Calculated properties

At the DFT (r2SCAN) level, a bismuth substitutional on selenium in TlAuSe (C2/m, #12) (1 of 12 replaced) shows a substitution energy E_sub of 1.5 eV.
At the HISS level, the Mg3Y3Zn2Al(10-10) surface (P-62m, #189) (19.7 Å thick layer) shows a DOS within ~0.2 eV of EF of 0.550 states/eV per atom.
At the hybrid DFT (HSE06) level, La8SiGe7 (Cm, #8) shows a formation enthalpy of -0.9 eV/atom.
At the DFT (PBEsol) level, Ba2AuP (R-3m) shows a bulk modulus K of 30 GPa.
At the DFT (PBEsol) level, Se substituting for S (site 1 of 3) in Ag2CdSiS4 (Pmn21) (1 in 16) shows a substitution energy E_sub of 0.4 eV.
At the hybrid DFT (HSE06) level, the (10-10) surface of NiAl6 (R-3) (10.5 Å film) shows a calculated band gap of 0.0 eV.
In experiments on Pb3O4 (P42/mbc), the band gap is 2.1 eV (n-type). According to hybrid DFT (HSE06), Pb3O4 (P2_1/c, #14) has a calculated band gap of 3.0 eV.
According to hybrid DFT (HSE06), Hf4GeSi (P4/mcc, #124) (remark: doubtful) has a DOS within ~0.4 eV of EF of 0.265 states/eV per atom.
According to SOGGA, Ca2CdAuZn4 (Pm, #6) (remark: doubtful: it includes the strain energy of another functional's geometry) has a mixing energy relative to CaAuZn2 and CaCdZn2 in the Cmcm structure of 13.35 meV atom⁻¹.
According to DFT (r2SCAN), the NbPd2(100) surface (I4/mmm, #139) (5.0 Å thick layer) has an average distance from each atom to its closest neighbor of 2.630 Å, a film thickness (nucleus to nucleus) of 3.364 Å and a shortest interatomic distance of 2.501 Å.
According to r2SCAN+D3(BJ), a sheet of ZrF4 (Ccce) (1 layer) has a calculated band gap of 6.3 eV.
According to DFT (r2SCAN), a tin substitutional on indium (site 1 of 7) in a sheet of In7GaSe5S3 (1 of 14 replaced) has a substitution energy E_sub of 1.6 eV.
According to optB88-vdW, the FeCo4(0001) surface (R-3m, #166) (12.0 Å thick layer) has a work function φ of 4.1 eV.
At the vdW-DF-cx level, the WRu2Al(110) surface (Fm-3m, #225) (10.7 Å thick layer) shows a work function φ of 4.9 eV.
According to BEEF-vdW, Br substituting for Se in Cu2InBSe4 (I-4) (1 in 20) (remark: doubtful: the moment doesn't fit the electron count, so bands are partly filled on this k-mesh) has a net μ_spin per cell of 0.793 μB and a highest spin magnetic moment among all atomic sites of 0.210 μB.
At the DFT (r2SCAN) level, Pd3Ni (P63/mmc) (remark: doubtful: the cells may be in different spin or electronic states, so their differences needn't come from the stated change) shows a DOS within ~0.2 eV of EF of 1.486 states/eV per atom and a spin polarization around the Fermi energy of -80.85 %.
At the LAK level, neutral hafnium on the phosphorus site in HfPd2P2 (P-3m1, #164) (30-site supercell, all Δμ = 0 relative to the elemental phases) (remark: doubtful: it includes the strain energy of another functional's geometry) shows an E_form of 2.3 eV.
At the r2SCAN+SOC level, a sodium substitutional on lanthanum in LaCuO3 (R-3c, #167) (1 of 8 replaced) (remark: doubtful: it includes the strain energy of another functional's geometry) shows a substitution energy E_sub of 7.5 eV.
At the DFT (r2SCAN) level, a (0001) slab of MoPt3Pd3 (thickness ≈ 9 Å, indices referred to the ordered cell, Ni substituted for the outermost Pd) shows a DOS within ~0.2 eV of EF of 1.054 states/eV per atom.
At the DFT (r2SCAN) level, Zn7S4Te3 (R3m, #160) shows a cell parameter a of 4.038 Å and a c of 69.19 Å.
According to DFT (PBEsol), Be2Hg2STe3 (Pmm2, #25) has a calculated largest spacing between adjacent energy levels near the Fermi level of 0.227 eV and a calculated energy separation between the highest filled and lowest empty states of 0.227 eV.
According to DFT (LDA), a germanium substitutional on bismuth in LaYBi2 (R-3m, #166) (1 of 14 replaced) has a DOS within ~0.4 eV of EF of 0.303 states/eV per atom.
According to hybrid DFT (HSE06), the NbV2W3Mo6(010) surface (Cmmm, #65) (14.0 Å thick layer) has a DOS within ~0.2 eV of EF of 0.579 states/eV per atom.
According to DFT (PBEsol), a (11-20) slab of BaLa3 (ca. 11 Å thick, outermost barium exchanged for calcium) has an average distance from each atom to its closest neighbor of 3.523 Å, a thickness between the outermost atoms of 10.13 Å and a separation between a replacement atom and the closest atom in the rest of the thin film of 3.787 Å.